First-principles data

Co1 Ni3 (Pmma), transition: Curie
functional: r2SCAN linear response, Monte Carlo
Curie temperature by linear response: 1382 K
experiment: Co1 Ni3 (Fm-3m): Curie temperature = 920 K

Fe4 Nb2 Ni1 Zr1 (R3m)
functional: r2SCAN
density: 8.13 g/cm³
energy above competing phases: 70 meV/atom
cohesive energy: 5.31 eV/atom
states at Fermi level: 0.81 per eV per atom

Ca4 Mg1 Pt1 Si2 (I4/mcm), (211) face
functional: r2SCAN
work function: 2.54 eV

Ge2 O6 Si1 (I-42d)
functional: HSE06
formation energy: -2.09 eV/atom

Sr2NiO4 (Fd-3m)
functional: r2SCAN
volume: 15.2 Å³/atom

C2 Mn1 O6 Sr1 (P63/mmc)
functional: r2SCAN+U
largest atomic moment: 4.18 μB
magnetisation: 0.00 T
lead of parallel spins over the best other order: -10 meV per magnetic atom

Ac2 Ba1 Ni2 O12 Pb1 Ru2 (R-3), transition: either
functional: HSE06 fit to orders
Curie-Weiss temperature by the fit to orders in HSE06: 157 K

B2 Ca1 O4 (P21), (010) face
functional: r2SCAN
surface energy: 1.04 J/m2

I2 O5 W2 (Fmm2)
functional: r2SCANh
theoretical band gap: 1.31 eV

Bi2 F10 K2 Tl1 (P4/m), start: HSE06
functional: derived from G₀W₀@HSE06
widening of HSE06's gap by G0W0: 2.18 eV

InWO (P-3)
functional: r2SCAN+rVV10
theoretical band gap: 0.00 eV

Se6 Si1 Zr2 (P-1)
functional: r2SCAN+rVV10
theoretical least direct gap: 1.01 eV